Sn2GePb [P3m1], -3% uniaxial strain along [0001] | SCAN | electronic DOS in a window of about ±0.2 eV centered on the Fermi energy: 0.157 states/eV per atom | average band velocity magnitude at EF: 4.114 10⁵ m/s | tension-positive uniaxial stress: -2.210 GPa